Calculated properties

crystal & symmetry & system & theory & remark & result \\
\hline
oxygen vacancy with incorporated fluorine near the interface between amorphous Al2O3 and the amorphous InGaZnO4 beneath it & - & 0.4 Å from interface 2 on the amorphous Al2O3 side & r²SCAN & one site in one model; includes a wider rearrangement of the stack; an unsure charge correction; a lower structure may be missing; not checked against measurements & E_bind of F (isolated-atom reference, positive = stable against loss of the atom), EF at the amorphous InGaZnO4 VBM 3.60 eV; binding energy of F relative to a free F atom (positive if bound), Fermi level at midgap of amorphous InGaZnO4 4.36 eV; Eb(F) at EF = EC of a-InGaZnO4 (vs. free F atom, Eb > 0 means bound) 5.11 eV \\
α-quartz SiO2 & P3221 & Se atom occupying an O lattice site, most favourable atomic arrangement for each defect charge & DD-r2SCAN & not checked against measurements & V_rel (q = 0) 31.6 Å^3; slope of the defect formation energy versus biaxial strain in the (001) plane (tensile positive) for charge state 0 -135 meV/%; strain derivative of the defect formation energy for uniaxial stress along [100] (tensile strain positive), charge state 0, minimum over defect orientations -93 meV/%; rate of change of the formation energy with uniaxial-stress tensile strain along [100], q = 0, highest value over orientations -40 meV/% \\
a single Cu adatom on Ge(100)-(2×1), with one H on each dimer atom & - & unreacted with the surface & r2SCAN+rVV10 & this method missed its lab check; an atom lies within the surface & atomic binding energy to the surface, referenced to the atom in vacuum (positive if bound) 1.97 eV \\
gas-phase reaction SiMe3(StBu) → SiMe3 + StBu & - & - & a collision-limit estimate on r2SCAN-D4//PBE0-D3(BJ) & not checked against measurements & log₁₀ of the upper-bound high-pressure-limit rate coefficient in s⁻¹ at 200 °C -19.6; log₁₀ of the upper-bound high-pressure-limit rate coefficient in s⁻¹ at 300 °C -12.8; log₁₀ of the upper-bound high-pressure-limit rate coefficient in s⁻¹ at 400 °C -8.0 \\
the gas-phase reaction Ti(NMe2)(OMe)3 → TiH(OMe)3 + MeN=CH2 & - & - & PBE0-D3(BJ) & not checked against measurements & enthalpy of reaction at 298 K 197.0 kJ mol⁻¹; reaction entropy at 298 K and 1 bar 162 J/(mol K) \\
the reaction Mo(NH)(OH)Cl2* → Mo(OH)Cl2* + NH* on Mo/N-terminated β-Mo2N(001) & - & - & harmonic transition-state theory on r2SCAN+rVV10//rev-vdW-DF2 & the same calculation in rev-vdW-DF2 missed its lab check on barriers; the program warned about an electronic state & log10 k_fwd (s⁻¹) at 200 °C -2.4; log10 k_fwd (s⁻¹) at 300 °C 0.3; log10 k_fwd (s⁻¹) at 400 °C 2.1 \\
loss of OH from SiH2(OH) to give SiH2 in the gas phase & - & - & r2SCAN-D4//ωB97X-D3(BJ) & not checked against measurements & bond dissociation energy (BDE) at 0 K 4.47 eV \\
bare AlAs(110) surface & - & reaction Te (adatom) + As (top layer) → Te (top layer) + As (adatom) (an adatom's exchange into the top layer), lateral cell area of 1.36 nm² & RPBE//r2SCAN+rVV10 & not checked against measurements; a spin crossing wasn't calculated; its electronic state is in doubt & ΔE‡ 1.15 eV; energy barrier of the reverse step 1.13 eV \\
La,Ce-codoped polar orthorhombic (Pca2_1) ZrO2 with La on 12.5% and Ce on 6.25% of the cation sites and compensating vacancies on 3.12% of the O sites & - & 0 GPa, Zr26La4Ce2O62 quasirandom supercell, single configuration & r²SCAN & not checked against measurements; the polar phase is strongly distorted & calculated Eg (counting any defect levels) 1.99 eV \\
Mo single atom + V_S(top) in free-standing 1T-SnS2 monolayer & - & - & RPBE on r2SCAN+rVV10 geometries & the same calculation in r2SCAN+rVV10 missed its lab check; may not be converged; the highest hop lies on one face, not in the crossing & energy at the penetration transition state, referenced to the free atom -2.83 eV; energy at the through-sheet saddle point with respect to an adatom on the defect-free sheet 0.83 eV \\
SiF2N(CH3)2_ads → SiFN(CH3)2_ads + F_ads step on the Ru/Si-terminated surface of CsCl-type RuSi(110) & - & - & harmonic transition-state theory on rev-vdW-DF2 & this method missed its lab check on barriers & log10 k_fwd (s⁻¹) at 200 °C 3.7; log10 k_fwd (s⁻¹) at 300 °C 5.6; log10 k_fwd (s⁻¹) at 400 °C 6.8; log10 of the reverse rate constant in s⁻¹ at 300 °C, per site at unit coverages 11.6 \\
Ga vacancy near the interface of Al2O3 on GaN(0001) & - & GaN side of interface 1, the Ga-face (0001) of GaN facing Al2O3, 6.1 Å in, 4 N neighbours & TASK & one site in one model; the defect moves or rebonds away from this site; a broken-symmetry spin state; the same calculation in HSE06 missed its lab check & defect effective U parameter centered on charge state +2 -0.65 eV; defect effective U parameter centered on charge state +1 0.16 eV \\
the gas-phase dissociation SiH2Me2 → SiH2Me + CH3 & - & - & B2GP-PLYP-D3(BJ)//ωB97X-D3(BJ) & not checked against measurements & bond dissociation energy (BDE) at 0 K 3.75 eV \\
O-deficient antipolar orthorhombic (Pbca) HfO2 with 1.56% of the O sites vacant, uncompensated & - & epitaxially matched to polar-phase (001) at +2% in-plane biaxial strain, oriented to minimize its own energy, Hf32O63 cell & LDA & not checked against measurements & calculated Eg (counting any defect levels) 1.50 eV \\
the gas-phase reaction Nb(NMe2)5 + NH3 → Nb(NH2)(NMe2)4 + HNMe2 & - & - & ωB97M-V//PBE0-D3(BJ) & not checked against measurements; the barrier from the reactants' complex may be much higher & ΔH‡ (298 K), one step, relative to separated reactants 27.9 kJ mol⁻¹; single-step activation free energy from separated reactants at 298 K and 1 bar 78 kJ mol⁻¹; single-step activation free energy from separated reactants at 500 K and 1 bar 112 kJ mol⁻¹; single-step activation free energy from separated reactants at 700 K and 1 bar 145 kJ mol⁻¹ \\
nitrogen-on-oxygen substitutional defect in amorphous indium-gallium-zinc oxide (In:Ga:Zn molar ratio of 2:1:2) & - & averaged over sites, Fermi level at EC, chemical potentials from ½N2 and ½O2 & HSE & a learned potential made the glass; not checked against measurements, and a related check on crystals missed & charged-state formation energy (q = +1) 5.29 eV; charged-state formation energy (q = -1) 3.96 eV \\